2H-Ag, (0001) surface plane, thickness t = 7.1 Å by PBE → work function 4.50 eV; vs measured: Ag (Fm-3m): work function = 4.52 eV
Cd4STe3 in Pm, monoclinic by PBEsol → lattice parameter along the a axis 7.312 Å, b lattice parameter 4.462 Å, lattice constant c 7.739 Å, mass density 5.686 g cm⁻³, nearest-neighbor distance averaged over all atoms 2.666 Å, average nearest-neighbor distance around S (CN = 4) 2.574 Å
InGaAlAs3 in Imm2, (010) surface, 8.2 Å film by PBE+D3 (remark: doubtful: it includes the strain energy of another functional's geometry) → γ_surf 0.73 J m-2
chalcopyrite CuAlSe2, (110) surface plane, thickness t = 4.0 Å by PBE → electron affinity 3.33 eV